DFT results

hydroxylated rutile SnO2(110), with 4.7 terminal OH and 4.7 bridging OH per nm², ordered monolayer of the silanetriol C6H8O3Si (O-H* + R-Si(OH)3 → O-Si(OH)2R* + H2O, R = phenyl), 3.11 molecules per nm², 2 per cell; rev-vdW-DF2 (remark: this kind of calculation missed its lab check; sensitive to the slab's thickness; such tilts were far too large; the silanes aren't cross-linked; includes a rearrangement of the surface); mean tilt angle θ of the tails relative to the surface normal: 43 deg
bare hexagonal La2O3(0001), ordered monolayer of the phosphonic acid C10H6F17O3P (R-PO(OH)2 → RPO3H* + H*, R = 1H,1H,2H,2H-perfluorodecyl, H* on a surface anion), 3.74 molecules per nm², 2 per cell; rev-vdW-DF2 (remark: this kind of calculation missed its lab check; such tilts were far too large; protons moved, so the layer isn't quite the equation's product; includes a rearrangement of the surface); mean tilt angle θ of the tails relative to the surface normal: 10.5 deg
bare Ni(111), ordered monolayer of the phosphonic acid C6H7O3P (R-PO(OH)2 → RPO3H* + ½ H2, R = phenyl), 4.81 molecules per nm², 2 per cell; rev-vdW-DF2 (remark: this kind of calculation missed its lab check; such tilts were far too large); mean tilt angle θ of the tails relative to the surface normal: 28 deg
pristine GaN(101̄0), ordered monolayer of the thiol C7H8S (R-SH → RS* + H*, R = benzyl, H* on a surface anion), areal density 2.43 nm⁻², 2-molecule supercell; rev-vdW-DF2 (remark: this kind of calculation missed its lab check; such tilts were far too large); mean tilt angle θ of the tails relative to the surface normal: 60 deg
bare CoSi2(111), ending in a Si-Co-Si trilayer, ordered monolayer of the thiol C4H10S (R-SH → RS* + ½ H2, R = butyl), 3.28 molecules per nm², 2 per cell; rev-vdW-DF2 (remark: this kind of calculation missed its lab check; such tilts were far too large); mean tilt angle θ of the tails relative to the surface normal: 52 deg
pristine TiN(100), ordered monolayer of the sulfonic acid C4H10O3S (R-SO3H → RSO3* + ½ H2, R = butyl), areal density 3.2 nm⁻², 2-molecule supercell; rev-vdW-DF2 (remark: this kind of calculation missed its lab check; such tilts were far too large); mean tilt angle θ of the tails relative to the surface normal: 53.5 deg
pristine AlN(101̄0), ordered monolayer of the phosphonic acid C12H24F3O3P (R-PO(OH)2 → RPO3H* + H*, R = 12,12,12-trifluorododecyl, H* on a surface anion), areal density 4.32 nm⁻², 2-molecule supercell; rev-vdW-DF2 (remark: this kind of calculation missed its lab check; such tilts were far too large; protons moved, so the layer isn't quite the equation's product; the molecules pull a cation off the surface, and may etch it); mean tilt angle θ of the tails relative to the surface normal: 39.5 deg
bare (001) surface of the monoclinic polymorph of ZrO₂, ordered monolayer of the phosphonic acid C4H11O3P (R-PO(OH)2 → RPO3H* + H*, R = butyl, H* on a surface anion), areal density 2.48 nm⁻², 2-molecule supercell; rev-vdW-DF2 (remark: this kind of calculation missed its lab check; such tilts were far too large; protons moved, so the layer isn't quite the equation's product; includes a rearrangement of the surface); mean tilt angle θ of the tails relative to the surface normal: 65.5 deg